DFT (r2SCAN) run on Ti3V3Pd2 (Pmm2) finished: nearest-neighbour Ti–V distance = 2.42 Å, V–V nearest-neighbor distance = 2.43 Å, Ti–Ti nearest-neighbor distance = 2.44 Å, nearest-neighbour Ti–Pd distance = 2.72 Å
r2SCAN+SOC run on Na2PbF6 (P4_2/mnm) finished: spin-splitting energy ΔE (VB) = 0.00 meV, linear-in-k valence-band spin-splitting parameter = 0.00 eV Å, conduction band spin-splitting energy = 0.00 meV, spin-splitting parameter α of the conduction band = 0.00 eV Å
DFT (r2SCAN) run on Ta8W2Ru (C2/m) finished: nearest-neighbour Ta–W distance = 2.73 Å, nearest-neighbour Ta–Ru distance = 2.76 Å
r2SCAN+rVV10 run on Ag4SnTe5 (I4/m) finished: g(EF) = 0.51 per eV per atom
r2SCAN+rVV10 shifted to the HSE06 gap run on GeAtBr (P3m1) finished: index of refraction at 589 nm for light polarized perpendicular to the c-axis = 3.21, refractive index along the c axis at 589 nm = 2.98
r2SCAN+U run on CrV3(PO4)6 (R3) finished: calculated energy band gap = 0.9 eV
DFT (r2SCAN) run on Li2YPuF8 (I-4) finished: size of the spin moment per plutonium atom with spin-orbit interaction included = 4.32 Bohr magnetons, total spin magnetization with SOC = 4.88 μB per formula unit
r2SCAN+rVV10 shifted to the HSE06 gap run on Fr2AmBr4 (I4/mmm) finished: calculated excess of the optical onset over the energy gap = 0.20 eV, absorption threshold for vertical transitions at α = 10 μm⁻¹ = 2.97 eV, direct optical absorption coefficient α at λ = 589 nm = 3.3 per μm, η_max of an ideal 0.5 μm thick solar cell (direct transitions only) = 20.4 %